Simulation summary

LiZn3 (P63/mmc) by r2SCAN+D4 (remark: doubtful: it includes the strain energy of another functional's geometry) -> enthalpy of formation -0.15 eV per atom
NbWS2Se2 (#8), atomically thin sheet, 1 ML by DFT (LDA) (remark: doubtful: it includes the strain energy of another functional's geometry) -> enthalpy of formation -0.85 eV per atom
Zr5TiV2C4N4 (P2/m) by DFT (PBE) -> enthalpy of formation -1.19 eV per atom
antiperovskite Rb3AuO (Pm-3m) by MACE-MPA-0 (machine-learned potential) -> enthalpy of formation -0.74 eV per atom
KAlGeO4 (#173) by PBE+D3 (remark: doubtful: it includes the strain energy of another functional's geometry) -> enthalpy of formation -2.32 eV per atom
Co2NiSi6 (I4/mmm) by DFT (r2SCAN) (remark: doubtful: it includes the strain energy of another functional's geometry) -> enthalpy of formation -0.42 eV per atom
MoReS2Te2 (#8), atomically thin sheet, 1 ML by optB86b-vdW (remark: doubtful: it includes the strain energy of another functional's geometry) -> enthalpy of formation -0.25 eV per atom
TaSnS2Se2 (Pm), sheet, 1 layer by r2SCAN+D3(BJ) -> enthalpy of formation -0.67 eV per atom